CoSi2 in No. 225, self-supporting film (orientation (110), thickness 1.13 nm), 6 layers of atoms, upper face decorated with ordered fluorine adatoms (5 nm⁻²), J ∥ [1-10], T = 300 K; RPBE on rescaled r2SCAN geometries (remark: not checked against measurements); ballistic electrical conductance per unit width with a rigid -0.2 eV shift of the Fermi level 8.52 G₀/nm; ballistic electrical conductance per unit width with a rigid -0.1 eV shift of the Fermi level 8.02 G₀/nm; ballistic electrical conductance per unit width with a rigid +0.1 eV shift of the Fermi level 8.56 G₀/nm; ballistic electrical conductance per unit width with a rigid +0.2 eV shift of the Fermi level 8.28 G₀/nm
Nb in No. 229, self-supporting film (orientation (110), thickness 1.41 nm), 6 atomic layers thick, [001] transport direction, T = 300 K; r2SCAN (remark: not checked against measurements); ballistic electrical conductance per unit width with a rigid -0.2 eV shift of the Fermi level 33.6 G₀/nm; ballistic electrical conductance per unit width with a rigid -0.1 eV shift of the Fermi level 31.3 G₀/nm; ballistic electrical conductance per unit width with a rigid +0.1 eV shift of the Fermi level 29.1 G₀/nm; ballistic electrical conductance per unit width with a rigid +0.2 eV shift of the Fermi level 27.3 G₀/nm
NbSi2 in No. 180, self-supporting film (orientation (0001), thickness 0.66 nm), 3 atomic layers thick, [11-20] transport direction, T = 300 K; PBEsol on rescaled r2SCAN geometries (remark: not checked against measurements); ballistic electrical conductance per unit width with a rigid -0.2 eV shift of the Fermi level 5.57 G₀/nm; ballistic electrical conductance per unit width with a rigid -0.1 eV shift of the Fermi level 4.62 G₀/nm; ballistic electrical conductance per unit width with a rigid +0.1 eV shift of the Fermi level 5.27 G₀/nm; ballistic electrical conductance per unit width with a rigid +0.2 eV shift of the Fermi level 5.38 G₀/nm
AlNi in No. 221, self-supporting film (orientation (110), thickness 0.61 nm), 3 layers of atoms, upper face decorated with ordered fluorine adatoms (8.6 nm⁻²), J ∥ [001], T = 300 K; r2SCAN (remark: not checked against measurements); ballistic Landauer conductance per width 6.48 G₀/nm; ballistic conductance per unit area 0.827 ×10¹⁵ S/m²; ballistic conductance per area normalized to the bulk value 0.838; σ/σ_bulk (same constant τ) 0.481; G_bal/G_bal,clean along the same crystal direction 0.697
Mo in No. 229, self-supporting film (orientation (100), thickness 1.42 nm), 9 atomic layers thick, [011] transport direction, T = 300 K; r2SCAN (remark: not checked against measurements); ballistic Landauer conductance per width 17.6 G₀/nm; ballistic conductance per unit area 0.958 ×10¹⁵ S/m²; ballistic conductance per area normalized to the bulk value 0.833; σ/σ_bulk (same constant τ) 0.440
NiSi2 in No. 225, self-supporting film (orientation (111), thickness 1.24 nm), conduction along [10-1] at 300 K, slab of 12 atomic layers cleaved to leave Si 0.78 Å above the underlying Ni plane on each face, ordered array of 8 H adatoms per nm² on the upper face; RPBE on rescaled r2SCAN geometries (remark: not checked against measurements); ballistic electrical conductance per unit width with a rigid -0.2 eV shift of the Fermi level 7.93 G₀/nm; ballistic electrical conductance per unit width with a rigid -0.1 eV shift of the Fermi level 7.53 G₀/nm; ballistic electrical conductance per unit width with a rigid +0.1 eV shift of the Fermi level 8.58 G₀/nm; ballistic electrical conductance per unit width with a rigid +0.2 eV shift of the Fermi level 8.94 G₀/nm
Ir in No. 225, self-supporting film (orientation (110), thickness 0.27 nm), 2 atomic layers thick, [1-10] transport direction, T = 300 K; r2SCAN (remark: not checked against measurements); ballistic Landauer conductance per width 6.49 G₀/nm; ballistic conductance per unit area 1.85 ×10¹⁵ S/m²; ballistic conductance per area normalized to the bulk value 0.921; σ/σ_bulk (same constant τ) 0.846
AlRh in No. 221, self-supporting film (orientation (100), thickness 0.74 nm), 5 atomic planes, both outermost planes Al, [010] transport at 300 K; RPBE on rescaled r2SCAN geometries (remark: not checked against measurements; functionals differ widely on its moments); ballistic electrical conductance per unit width with a rigid -0.2 eV shift of the Fermi level 5.70 G₀/nm; ballistic electrical conductance per unit width with a rigid -0.1 eV shift of the Fermi level 7.11 G₀/nm; ballistic electrical conductance per unit width with a rigid +0.1 eV shift of the Fermi level 8.05 G₀/nm; ballistic electrical conductance per unit width with a rigid +0.2 eV shift of the Fermi level 10.0 G₀/nm
MoSi2 in No. 139, self-supporting film (orientation (001), thickness 3.13 nm), [010] transport at 300 K, 24 atomic layers, two Si-terminated surfaces with an as-cut outer Si–Mo interlayer distance of 1.29 Å; r2SCAN (remark: not checked against measurements); ballistic electrical conductance per unit width with a rigid -0.2 eV shift of the Fermi level 7.62 G₀/nm; ballistic electrical conductance per unit width with a rigid -0.1 eV shift of the Fermi level 6.43 G₀/nm; ballistic electrical conductance per unit width with a rigid +0.1 eV shift of the Fermi level 7.11 G₀/nm; ballistic electrical conductance per unit width with a rigid +0.2 eV shift of the Fermi level 7.36 G₀/nm
NiSi in Pnma, free-standing 1.84 nm thick (010) film, 11 atomic layers, with 3.5 F atoms/nm² adsorbed in an ordered layer on the top face, 300 K, current along [001]; r2SCAN (remark: not checked against measurements); ballistic electrical conductance per unit width with a rigid -0.2 eV shift of the Fermi level 8.89 G₀/nm; ballistic electrical conductance per unit width with a rigid -0.1 eV shift of the Fermi level 8.50 G₀/nm; ballistic electrical conductance per unit width with a rigid +0.1 eV shift of the Fermi level 7.92 G₀/nm; ballistic electrical conductance per unit width with a rigid +0.2 eV shift of the Fermi level 8.02 G₀/nm
NTi in No. 225, self-supporting film (orientation (100), thickness 0.64 nm), 3 layers of atoms, upper face decorated with ordered nitrogen adatoms (5.6 nm⁻²), J ∥ [011], T = 300 K; PBEsol on rescaled r2SCAN geometries (remark: not checked against measurements); ballistic electrical conductance per unit width with a rigid -0.2 eV shift of the Fermi level 5.81 G₀/nm; ballistic electrical conductance per unit width with a rigid -0.1 eV shift of the Fermi level 7.09 G₀/nm; ballistic electrical conductance per unit width with a rigid +0.1 eV shift of the Fermi level 7.53 G₀/nm; ballistic electrical conductance per unit width with a rigid +0.2 eV shift of the Fermi level 8.47 G₀/nm
MoP in P-6m2, free-standing 0.8 nm thick (0001) film, 5 atomic layers, both faces Mo-terminated, with 5.5 N atoms/nm² adsorbed in an ordered layer on the top face, 300 K, current along [1-100]; PBEsol on rescaled r2SCAN geometries (remark: not checked against measurements); ballistic Landauer conductance per width 4.93 G₀/nm; ballistic conductance per unit area 0.484 ×10¹⁵ S/m²; ballistic conductance per area normalized to the bulk value 0.780; σ/σ_bulk (same constant τ) 0.289
CoAl in Pm-3m, free-standing 1 nm thick (110) film, 5 atomic layers, 300 K, current along [1-10]; PBEsol (remark: not checked against measurements); ballistic Landauer conductance per width 6.11 G₀/nm; ballistic conductance per unit area 0.475 ×10¹⁵ S/m²; ballistic conductance per area normalized to the bulk value 1.09; σ/σ_bulk (same constant τ) 0.858
Al3Sc in No. 221, self-supporting film (orientation (100), thickness 0.61 nm), conduction along [011] at 300 K, ordered array of 6 hydrogen adatoms per nm² on the upper face of 3 atomic layers ending in aluminum on both sides; r2SCAN (remark: not checked against measurements); ballistic Landauer conductance per width 5.43 G₀/nm; ballistic conductance per unit area 0.687 ×10¹⁵ S/m²; ballistic conductance per area normalized to the bulk value 1.20; σ/σ_bulk (same constant τ) 0.972; G_bal/G_bal,clean along the same crystal direction 1.00
CW in No. 187, self-supporting film (orientation (11-20), thickness 1.17 nm), 8 atomic layers thick, [1-100] transport direction, T = 300 K; PBEsol + non-self-consistent spin-orbit coupling on rescaled r2SCAN geometries (remark: not checked against measurements; functionals differ widely on its moments); ballistic Landauer conductance per width 4.36 G₀/nm; ballistic conductance per unit area 0.291 ×10¹⁵ S/m²; ballistic conductance per area normalized to the bulk value 0.977; σ/σ_bulk (same constant τ) 0.628
Cu in No. 225, self-supporting film (orientation (100), thickness 0.72 nm), 4 layers of atoms, upper face decorated with ordered hydrogen adatoms (7.8 nm⁻²), J ∥ [011], T = 300 K; r2SCAN (remark: not checked against measurements); ballistic electrical conductance per unit width with a rigid -0.2 eV shift of the Fermi level 6.60 G₀/nm; ballistic electrical conductance per unit width with a rigid -0.1 eV shift of the Fermi level 5.72 G₀/nm; ballistic electrical conductance per unit width with a rigid +0.1 eV shift of the Fermi level 6.48 G₀/nm; ballistic electrical conductance per unit width with a rigid +0.2 eV shift of the Fermi level 5.84 G₀/nm
Ru in No. 194, self-supporting film (orientation (10-10), thickness 2.35 nm), 20 atomic layers, both surfaces Ru-terminated and cleaved 0.78 Å above the next layer, T = 300 K, transport along [0001]; r2SCAN (remark: not checked against measurements; magnetic here, unlike the bulk, perhaps spuriously; functionals differ widely on its moments); ballistic electrical conductance per unit width with a rigid -0.2 eV shift of the Fermi level 36.2 G₀/nm; ballistic electrical conductance per unit width with a rigid -0.1 eV shift of the Fermi level 34.0 G₀/nm; ballistic electrical conductance per unit width with a rigid +0.1 eV shift of the Fermi level 32.2 G₀/nm; ballistic electrical conductance per unit width with a rigid +0.2 eV shift of the Fermi level 31.9 G₀/nm
Co in No. 225, self-supporting film (orientation (100), thickness 0.69 nm), 4 atomic layers thick, [001] transport direction, T = 300 K; RPBE on rescaled PBEsol geometries (remark: not checked against measurements; a lower magnetic state may have been missed); ballistic Landauer conductance per width 13.3 G₀/nm; ballistic conductance per unit area 1.45 ×10¹⁵ S/m²; ballistic conductance per area normalized to the bulk value 0.881; σ/σ_bulk (same constant τ) 0.971; majority-spin ballistic conductance fraction G_maj/(G_maj + G_min) 36 %
Rh in No. 225, self-supporting film (orientation (111), thickness 1.1 nm), 5 layers of atoms, upper face decorated with ordered oxygen adatoms (8 nm⁻²), J ∥ [10-1], T = 300 K; PBEsol on rescaled r2SCAN geometries (remark: not checked against measurements; functionals differ widely on its moments); ballistic electrical conductance per unit width with a rigid -0.2 eV shift of the Fermi level 22.1 G₀/nm; ballistic electrical conductance per unit width with a rigid -0.1 eV shift of the Fermi level 23.3 G₀/nm; ballistic electrical conductance per unit width with a rigid +0.1 eV shift of the Fermi level 20.3 G₀/nm; ballistic electrical conductance per unit width with a rigid +0.2 eV shift of the Fermi level 19.5 G₀/nm
AsNb in No. 109, self-supporting film (orientation (001), thickness 1.77 nm), 12 atomic layers thick, inequivalent surfaces, Nb-terminated top covered by an ordered oxygen overlayer at 8.3 atoms nm⁻², T = 300 K, current ∥ the less conductive in-plane ⟨100⟩ axis; PBEsol + non-self-consistent spin-orbit coupling on rescaled r2SCAN geometries (remark: not checked against measurements); ballistic Landauer conductance per width 5.36 G₀/nm; ballistic conductance per unit area 0.237 ×10¹⁵ S/m²; ballistic conductance per area normalized to the bulk value 5.11; σ/σ_bulk (same constant τ) 4.62
Si2Ti in No. 70, self-supporting film (orientation (001), thickness 1.07 nm), lattice parameters ordered a < b < c, thickness 5 atomic layers, top face covered with an ordered layer of adsorbed fluorine at 5.1 atoms/nm², [1-10] transport at 300 K; r2SCAN (remark: not checked against measurements); ballistic electrical conductance per unit width with a rigid -0.2 eV shift of the Fermi level 5.39 G₀/nm; ballistic electrical conductance per unit width with a rigid -0.1 eV shift of the Fermi level 4.62 G₀/nm; ballistic electrical conductance per unit width with a rigid +0.1 eV shift of the Fermi level 4.70 G₀/nm; ballistic electrical conductance per unit width with a rigid +0.2 eV shift of the Fermi level 5.77 G₀/nm
Au in No. 225, self-supporting film (orientation (111), thickness 0.95 nm), 4 atomic layers thick, [1-21] transport direction, T = 300 K; PBEsol + non-self-consistent spin-orbit coupling on rescaled r2SCAN geometries (remark: not checked against measurements); ballistic Landauer conductance per width 10.7 G₀/nm; ballistic conductance per unit area 0.880 ×10¹⁵ S/m²; ballistic conductance per area normalized to the bulk value 0.996; σ/σ_bulk (same constant τ) 1.01
CuAl2 in I4/mcm, free-standing 1.84 nm thick (110) film, 17 atomic layers, both faces Al-terminated and cut 1.35 Å above the next Al layer, with 4.9 N atoms/nm² adsorbed in an ordered layer on the top face, 300 K, current along [1-1-1]; PBEsol on rescaled r2SCAN geometries (remark: not checked against measurements); ballistic Landauer conductance per width 12.7 G₀/nm; ballistic conductance per unit area 0.533 ×10¹⁵ S/m²; ballistic conductance per area normalized to the bulk value 0.543; σ/σ_bulk (same constant τ) 0.339; G_bal/G_bal,clean along the same crystal direction 0.661
RuSi in No. 221, self-supporting film (orientation (110), thickness 0.41 nm), 2 atomic layers thick, [001] transport direction, T = 300 K; r2SCAN (remark: not checked against measurements); ballistic Landauer conductance per width 5.11 G₀/nm; ballistic conductance per unit area 0.960 ×10¹⁵ S/m²; ballistic conductance per area normalized to the bulk value 2.21; σ/σ_bulk (same constant τ) 1.03